Computed values

We ran transition-state theory on r2SCAN+rVV10 (no better than guessing on published processes) on the initial uptake of tris(cyclopentadienyl)lanthanum with no inhibitor on clean TiN(100) versus amorphous SiO₂ with a surface OH density of 4.1 per nm² (under 10 Pa of precursor) (remark: this method missed its lab check on sticking probabilities; first steps on ideal surfaces, not a film's selectivity; one patch of a glass that a learned potential made; the limits are for a further step that takes 1 s or no time; the slab has a lower form; this approach missed its lab check on selectivity; uptake on TiN(100) may be too high) and found that its lower limit of log10 of the uptake rate on TiN(100) over that on SiO2 (150 °C) is -2.3, its lower limit of log10 of the uptake rate on TiN(100) over that on SiO2 (250 °C) is -2.8, its lower limit of log10 of the uptake rate on TiN(100) over that on SiO2 (350 °C) is -3.1, its upper limit of log10 of the uptake rate on TiN(100) over that on SiO2 (150 °C) is 0.0, its upper limit of log10 of the uptake rate on TiN(100) over that on SiO2 (250 °C) is 0.0 and its upper limit of log10 of the uptake rate on TiN(100) over that on SiO2 (350 °C) is 0.0.

When the reaction O-H* + Ru(EtCp)2 → O-Ru(EtCp)* + EtCpH (Ru(EtCp)2 = bis(ethylcyclopentadienyl)ruthenium) at a full inhibitor layer of aniline (bound by aniline + OH* → C6H6N* + H2O; 2.7 per nm²), less one molecule per cell, on amorphous MoO₃ with 4.1 OH/nm² (model of the native oxide on Mo) (lateral cell area 1.46 nm², under 10 Pa of gas) is calculated with transition-state theory on r2SCAN+rVV10 (remark: not checked against measurements; an unconfirmed saddle; one patch of a glass that a learned potential made; with estimated vibrations), the log10 of the net rate per site in s⁻¹, ignoring competing reactions (150 °C) is -10.2, the log10 of the net rate per site in s⁻¹, ignoring competing reactions (250 °C) is -7.3 and the log10 of the net rate per site in s⁻¹, ignoring competing reactions (350 °C) is -5.4.

We ran rev-vdW-DF2//r2SCAN+rVV10 on tricarbonyl(trimethylenemethane)ruthenium adsorbed on a full inhibitor layer of (dimethylamino)trimethylsilane (bound by SiMe3(NMe2) → SiC3H9* + C2H6N*; 1.1 per nm²) on Ru(0001)-(2×2)-O (0.25 ML, hcp sites) (slab cell with a surface area of 1.76 nm²) (remark: not checked against measurements; the inhibitors move aside, over an unknown barrier) and found that its molecular adsorption energy (negative if bound) is -1.53 eV.

When the reaction Ru(EtCp)2 → C14H17Ru* + H* (by C-H scission; Ru(EtCp)2 = bis(ethylcyclopentadienyl)ruthenium) at a full inhibitor layer of 1,2-ethanedithiol (bound by ethanedithiol → C2H5S2* + ½ H2; 6.1 per nm²), less one molecule per cell, on bare copper(111) (lateral cell area 1.48 nm², under 10 Pa of gas) is calculated with transition-state theory on r2SCAN+rVV10 (remark: not checked against measurements; the inhibitors move aside, over an unknown barrier; the reference layer relaxed to a lower form; with estimated vibrations), the Arrhenius activation energy of the reaction from the adsorbed state (250 °C) is 1.58 eV, the log10 of the prefactor of the reaction from the adsorbed state in s⁻¹ (250 °C) is 13.9, the log10 of the rate constant of the reaction from the adsorbed state in s⁻¹ (250 °C) is -1.3, the log10 of the reverse rate constant in s⁻¹ (250 °C) is 9.7 and the log10 of the reaction probability per collision (250 °C) is -12.6.

When the reaction Hf(MeCp)2Me2 → C14H19Hf* + H* (by C-H scission; Hf(MeCp)2Me2 = dimethylbis(methylcyclopentadienyl)hafnium) at a full inhibitor layer of aniline (bound by aniline → C6H6N* + ½ H2; 2.7 per nm²) on bare tungsten(110) (slab cell with a surface area of 1.48 nm²) is calculated with r2SCAN+rVV10 (remark: not checked against measurements), the transition-state energy (relative to the separated reactants) is 0.49 eV, the activation barrier (from the adsorbed state) is 1.37 eV, the shift of the transition-state energy by the inhibitor (inhibited less uninhibited surface, each at its best site) is 3.08 eV and the reaction energy (from the separated reactants to the adsorbed products) is -0.39 eV.

When H2 adsorbed on amorphous Si3N4 with 4.3 NH2 and 4.3 NH per nm², carrying the product of Ru(PhEt)(Et-chd) → Ru(PhEt)* + Et-chd (1.16 nm² cell) is calculated with optB88-vdW//r2SCAN+rVV10 (remark: not checked against measurements; includes a rearrangement of the surface; one patch of a glass that a learned potential made; the precursor's own reaction is doubtful; the reference surface relaxed to a lower form; the slab has a lower form), the molecular adsorption energy (negative if bound) is 0.00 eV.

When the reaction GaMe3 → GaMe2* + Me* (GaMe3 = trimethylgallium) at a full inhibitor layer of butanethiol (bound by BuSH → C4H9S* + ½ H2; 5.6 per nm²), less one molecule per cell, on TiN (100), bare (lateral cell area 1.78 nm², under 10 Pa of gas) is calculated with transition-state theory on optB88-vdW//r2SCAN+rVV10 (remark: not checked against measurements; from a constrained structure, not a true saddle; the inhibitors move aside, over an unknown barrier; the reference layer relaxed to a lower form; with estimated vibrations), the log10 of the rate constant of the reaction from the adsorbed state in s⁻¹ (250 °C) is -1.6.

When the reaction Si-H* + MoF6 → Si-F* + MoHF5 on H/4H-SiC(0001) (one H on every first-layer Si) (slab cell with a surface area of 0.98 nm²) is calculated with HSE06-D3(BJ)//r2SCAN+rVV10 (remark: not checked against measurements; on the hexagonally stacked one of this polytype's two terraces), the reaction energy (from the separated reactants to the adsorbed products) is -0.69 eV, the reaction energy (from the separated reactants to the separated products) is -0.23 eV and the desorption energy of the gaseous product is 0.45 eV.